crystal, space group, system, theory, remark, result
NaYbSe2, P63/mmc, -, DFT-PBEsol, -, hole effective mass (harmonic mean over directions) 0.412 m₀
BaSrOTe, Pma2, 2 + 2 superlattice, GAM, -, hole effective mass (harmonic mean over directions) 0.783 m₀
cubic perovskite YAlO3, Pm-3m, -, rSCAN, -, hole effective mass (harmonic mean over directions) 0.755 m₀; median optical excitation energy 9.122 eV
LiTaFeSn, F-43m, -, HLE16, -, hole effective mass (harmonic mean over directions) 1.103 m₀
CuAgP2N4, I-4, "m/n superlattice, m = 1, n = 1", DFT (r2SCAN), doubtful, hole effective mass (harmonic mean over directions) 3.905 m₀
Mg2SeS, Pca2_1, "m/n superlattice, m = 2, n = 2", hybrid DFT (HSE06), doubtful, hole effective mass (harmonic mean over directions) 0.721 m₀
Cu2InGaO4, R-3m, "m/n superlattice, m = 2, n = 2", DFT (r2SCAN), doubtful, hole effective mass (harmonic mean over directions) 3.020 m₀
SrCaMo2O8, I-4, "m/n superlattice, m = 1, n = 1", DFT-PBEsol, doubtful, hole effective mass (harmonic mean over directions) 2.274 m₀
Li2Lu2Pd2SiGe, R3m, 1 + 1 superlattice, hybrid DFT (HSE06), -, hole effective mass (harmonic mean over directions) 0.191 m₀
BiSbTe2Se2, C2/m, 2 + 2 superlattice, DFT-PBEsol, doubtful, hole effective mass (harmonic mean over directions) 0.133 m₀
HfZrSn2S8, P2/m, "m/n superlattice, m = 1, n = 1", r2SCAN+D3(BJ), -, hole effective mass (harmonic mean over directions) 0.711 m₀; median optical excitation energy 5.239 eV
Cu2InAlS2TeSe, P1, "m/n superlattice, m = 3, n = 3", DFT-PBEsol, -, hole effective mass (harmonic mean over directions) 0.309 m₀
Rb2Cu2SSe, Amm2, -, hybrid DFT (HSE06), -, hole effective mass (harmonic mean over directions) 0.737 m₀
Al2Te3, I4_1md, -, DFT-PBEsol, -, hole effective mass (harmonic mean over directions) 0.373 m₀
B4SbAsP2, Pm, "m/n superlattice, m = 2, n = 2", MGGAC, -, hole effective mass (harmonic mean over directions) 0.337 m₀
CsCu2Cl2I, P2_1/m, -, DFT-PBEsol, doubtful, hole effective mass (harmonic mean over directions) 2.418 m₀
ScHBr2, P6_3/mmc, -, vdW-DF-C09, -, hole effective mass (harmonic mean over directions) 1.412 m₀
Cd2ZnHgS4, Pm, "m/n superlattice, m = 1, n = 1", mBJ, -, hole effective mass (harmonic mean over directions) 0.525 m₀
Ca2GeSiN4, I-4, -, DFT-PBEsol, -, hole effective mass (harmonic mean over directions) 0.968 m₀
YBiIn2O6, P-3m1, "m/n superlattice, m = 1, n = 1", DFT (LDA), -, hole effective mass (harmonic mean over directions) 1.671 m₀
B1 SrO, -, -, hybrid DFT (HSE06), -, hole effective mass (harmonic mean over directions) 0.848 m₀
BiInO3, P6_3/mmc, -, mBJ, -, hole effective mass (harmonic mean over directions) 1.633 m₀
Ba2Mg2BiSbH2, P2_1/m, "m/n superlattice, m = 2, n = 2", DFT-PBEsol, -, hole effective mass (harmonic mean over directions) 0.286 m₀
GeSeS, P-4m2, "m/n superlattice, m = 2, n = 2", r2SCAN+D3(BJ), -, hole effective mass (harmonic mean over directions) 0.752 m₀; median optical excitation energy 5.574 eV